First-principles data

[r2SCAN+D3(BJ)] TiPt₂Se₆ (space group P3̄m1, No. 164), at 6 GPa: unit-cell edge length a = 3.631 angstrom, lattice parameter c = 15.24 angstrom, density ρ = 8.700 g/cm³, average nearest-neighbour interatomic distance = 2.500 angstrom, distance from selenium to the closest atom in its first coordination shell = 2.472 angstrom, longest Se–X distance (X = first-shell neighbor) = 2.552 angstrom
[DFT (r2SCAN)] L11 PtCu, at 6 GPa: unit-cell edge length a = 2.694 angstrom, lattice parameter c = 12.66 angstrom, density ρ = 16.19 g/cm³, average nearest-neighbour interatomic distance = 2.622 angstrom, distance from platinum to the closest atom in its first coordination shell = 2.622 angstrom, longest Pt–X distance (X = first-shell neighbor) = 2.694 angstrom [lab value: PtCu (L1_1 (rhombohedral, ordered), R-3m) at ambient pressure: a = 2.7, c = 12.9 Å; PtCu (hongshiite, R-3m) at ambient pressure: density 15.75 g/cm³]
[DFT (r2SCAN)] B3N2As (space group I-4m2), at 7.5 GPa: unit-cell edge length a = 2.818 angstrom, lattice parameter c = 12.04 angstrom, density ρ = 4.700 g/cm³, average nearest-neighbour interatomic distance = 1.690 angstrom, distance from boron to the closest atom in its first coordination shell = 1.641 angstrom, longest B–X distance (X = first-shell neighbor) = 1.642 angstrom
[DFT (r2SCAN)] half-Heusler MgCuSn: unit-cell edge length a = 6.179 angstrom, density ρ = 5.816 g/cm³, average nearest-neighbour interatomic distance = 2.675 angstrom [lab value: a = 6.22 Å]